{"formula": "Ti₂Ir₄CuGa", "sg": "P4/mmm", "xc": "r²SCAN", "formation energy per atom [eV atom⁻¹]": -0.74}
{"formula": "Bi₂ZnO₄", "sg": "Pnma", "xc": "r²SCAN+rVV10", "formation energy per atom [eV atom⁻¹]": -1.34}
{"formula": "Ba2PdGaSiP", "sg": "Pmm2", "xc": "r²SCAN+rVV10", "formation energy per atom [eV atom⁻¹]": -0.86}
{"formula": "Ca8Ni15SiO24(O2)8", "sg": "Pm", "xc": "r²SCANh", "formation energy per atom [eV atom⁻¹]": -1.54}
{"formula": "Sr₁₆YHf₇O₃₂", "sg": "Pm", "xc": "PBE0", "formation energy per atom [eV atom⁻¹]": -3.21}
{"formula": "TaWCN", "sg": "P6̄", "xc": "r²SCAN", "formation energy per atom [eV atom⁻¹]": -0.57}
{"formula": "MgSi2O5", "sg": "Pbcn", "xc": "r²SCAN", "formation energy per atom [eV atom⁻¹]": -3.02}
{"formula": "Y2Mo2O7", "sg": "I41/a", "xc": "r²SCAN+U", "formation energy per atom [eV atom⁻¹]": -2.96}
{"formula": "ReCu₃As₂Se₂", "sg": "Cmm2", "xc": "r²SCAN", "formation energy per atom [eV atom⁻¹]": -0.13}
{"formula": "luzonite Ga₀.₇₅Al₀.₂₅As", "xc": "r²SCAN+rVV10", "formation energy per atom [eV atom⁻¹]": -0.48}
{"formula": "Al₃SbTe₂Se", "sg": "Cmc2₁", "xc": "r²SCAN+rVV10", "formation energy per atom [eV atom⁻¹]": -0.53}
{"formula": "Be11NiSe12", "sg": "Fdd2", "xc": "HSEsol", "formation energy per atom [eV atom⁻¹]": -0.46}
{"formula": "RbHgI₃", "sg": "P2₁/c", "xc": "r²SCAN+rVV10", "formation energy per atom [eV atom⁻¹]": -0.90}
{"formula": "CeTh₆HfO₁₆", "sg": "F4̄3m", "xc": "r²SCAN", "formation energy per atom [eV atom⁻¹]": -4.04}
{"formula": "Sc₇In₃S₁₂", "sg": "P1̄", "xc": "GGA-PBEsol", "formation energy per atom [eV atom⁻¹]": -1.63}
{"formula": "CaPd₃Se₄", "sg": "Pm3̄n", "xc": "r²SCAN", "formation energy per atom [eV atom⁻¹]": -0.81}
{"formula": "MoO₂ (molybdenum dioxide)", "sg": "I4₁/a", "xc": "r²SCAN", "formation energy per atom [eV atom⁻¹]": -2.11, "experiment": "MoO2 (P21/c): formation enthalpy = -139.5 kcal/mol (298 K)"}
{"formula": "Ni7Ir2Al8Si2", "sg": "R-3m", "xc": "r²SCAN", "formation energy per atom [eV atom⁻¹]": -0.67}
{"formula": "K₃SnPo₃", "sg": "P2₁/c", "xc": "r²SCAN+rVV10", "formation energy per atom [eV atom⁻¹]": -0.82}
{"formula": "RbFe₁₂Co₁₄Ga₄", "sg": "Cmcm", "xc": "r²SCAN", "formation energy per atom [eV atom⁻¹]": -0.20}
{"formula": "LiP₃H₂", "sg": "P2₁/c", "xc": "r²SCAN", "formation energy per atom [eV atom⁻¹]": -0.21}
{"formula": "ordered Ge₀.₅Si₀.₅", "sg": "P2₁", "xc": "r²SCAN", "formation energy per atom [eV atom⁻¹]": 0.01}
{"formula": "SbP₄", "sg": "C2/m", "xc": "r²SCAN+rVV10", "formation energy per atom [eV atom⁻¹]": 0.05}
{"formula": "Li₈Al₈TiO₁₈", "sg": "C2/m", "xc": "r²SCAN", "formation energy per atom [eV atom⁻¹]": -2.97}